crystal; space group; case; method; remark; result
melt-quenched amorphous InGaZnO4 (quench rate 270 K/ps); -; "O atom (neighbours Ga at 1.91 Å (which has 5 O), Ga at 1.91 Å (5 O), In at 2.20 Å (5 O); 3.59 Å from the defect) at an O vacancy holding one H (charge -1; as H on metal; the missing O was bonded to 2 In and 1 Ga; nearest metals Zn at 1.5 Å, In at 1.9 Å, Zn at 2.1 Å, Zn at 2.6 Å and Ga at 3.0 Å)"; r²SCAN ΔSCF; "not checked against measurements; a learned potential made the glass; metals trap two of the electrons, and in HSE06 such forms are almost never as stable as charge +1; includes a lasting rearrangement of the glass; without the cell's charged background, about 0.2 eV higher per unit of positive charge"; O 1s core-level binding energy shift relative to the O average in the defect-free film -0.24 eV
monoclinic HfO2; P21/c; Sn on Hf's site next to a vacancy of O, charge -1, spin 1/2, on the O site with 3 Hf at a mean 2.08 Å, about C1 symmetry, nucleus: Hf with 6 O at 2.03 to 2.24 Å, 3.0 Å from the atom with the most spin; HSE06; the isotropic part lacks core polarization; "isotropic hyperfine coupling constant of ¹⁷⁷Hf 52.1 MHz; axial hyperfine constant b of hafnium-177 with A∥ = a + 2b 7.68 MHz"
amorphous SiO2 with 4.1 Si-CH3 per nm²; -; recoil ejection of H from the surface, primary knock-on atom H in the topmost position, 1 H–C bond to the slab, directed along the normal toward vacuum, 1.45 nm² cell, 0 K; r2SCAN; "not checked against measurements; a learned potential made the glass"; energy cost of removing a neutral hydrogen atom with all atomic positions fixed 4.81 eV
a single Al adatom at an A step (with a square microfacet) of Ru(0001); -; -; transition-state theory on PBEsol; "the same calculation in r2SCAN+rVV10 missed its lab check on barriers; the prefactor is assumed, and may be tenfold off"; "exchange rate per path for step descent at 25 °C 320 s⁻¹; exchange rate per path for step descent at 100 °C 33000 s⁻¹; exchange rate per path for step descent at 250 °C 6.8e+06 s⁻¹; exchange rate per path for step descent at 400 °C 1.3e+08 s⁻¹"